{"formula": "SnGeSeTe", "sg": "P2_1/m", "xc": "optB88-vdW", "lowest q = 0 optical phonon frequency ν_opt (minus sign if imaginary) [cm^-1]": 25.52}
{"formula": "AgHg2AlO4", "sg": "I-42m", "xc": "PBEsol", "lowest q = 0 optical phonon frequency ν_opt (minus sign if imaginary) [cm^-1]": -53.48}
{"formula": "NaInPbO4", "sg": "I-4", "xc": "PBEsol", "lowest q = 0 optical phonon frequency ν_opt (minus sign if imaginary) [cm^-1]": 116.6}
{"formula": "Mg2Hg2ZnS5", "sg": "R3m", "xc": "PBEsol", "lowest q = 0 optical phonon frequency ν_opt (minus sign if imaginary) [cm^-1]": 21.60}
{"formula": "Ru2NiAl3", "sg": "P-3m1", "case": "+4.5% biaxial strain in the (0001) plane, other dimensions held", "xc": "PBEsol", "lowest q = 0 optical phonon frequency ν_opt (minus sign if imaginary) [cm^-1]": 147.5}
{"formula": "BeMn2O3", "sg": "Imm2", "xc": "PBEsol", "remark": "not the ground state", "lowest q = 0 optical phonon frequency ν_opt (minus sign if imaginary) [cm^-1]": 105.8}
{"formula": "Zr2B", "sg": "R-3m", "xc": "HSE06", "lowest q = 0 optical phonon frequency ν_opt (minus sign if imaginary) [cm^-1]": 52.98}
{"formula": "Ga2Al4P3As3", "sg": "P3m1", "xc": "PBEsol", "lowest q = 0 optical phonon frequency ν_opt (minus sign if imaginary) [cm^-1]": 44.41, "mean κ_lat (T = 300 K) [W/(m·K)]": 34.29, "κL (⊥ c, 300 K) [W/(m·K)]": 40.07, "average κL at room temperature (isotopically pure) [W/(m·K)]": 34.72}
{"formula": "PdCu7", "sg": "Fm-3m", "xc": "PET-OMat-S (machine-learned potential)", "lowest q = 0 optical phonon frequency ν_opt (minus sign if imaginary) [cm^-1]": 98.15}
{"formula": "NaBO2", "sg": "C2/c", "case": "on the lattice of AgBO2", "xc": "MACE-MPA-0+D3(BJ) (machine-learned potential)", "lowest q = 0 optical phonon frequency ν_opt (minus sign if imaginary) [cm^-1]": 40.88}
{"formula": "In2Al3As2Sb3", "sg": "R3m", "case": "-4.5% biaxial strain in the (0001) plane, other dimensions held", "xc": "HSE06", "lowest q = 0 optical phonon frequency ν_opt (minus sign if imaginary) [cm^-1]": 32.96}
{"formula": "CsNO3", "sg": "Pmmn", "case": "-1% biaxial strain in the (100) plane", "xc": "r2SCAN", "lowest q = 0 optical phonon frequency ν_opt (minus sign if imaginary) [cm^-1]": 43.50, "ε∞ (isotropic average)": 2.424, "static refractive index n(0) averaged over directions": 1.557, "experimental value": "unstrained CsNO3 (hexagonal, P31): refractive index 1.55"}